- amorphous InGaZnO4 cooled from the melt at 3 K/ps, Ga atom (with a share of the trapped electrons; neighbours O at 1.84, 1.89 and 1.90 Å; nearest metal In at 2.60 Å; 2.03 Å from the defect) at an O vacancy holding one H (charge -1; as H on metal; the missing O was bonded to 1 Ga and 3 Zn; nearest metals Zn at 2.0 Å, Ga at 2.0 Å, In at 2.1 Å, Zn at 2.8 Å and Ga at 2.9 Å): HSE06 on r2SCAN geometries (remark: such values missed their lab check; a learned potential made the glass; metals trap two of the electrons, and in HSE06 such forms are almost never as stable as charge +1) quadrupole coupling C_Q of ⁷¹Ga -15.8 MHz, field-gradient asymmetry η 0.41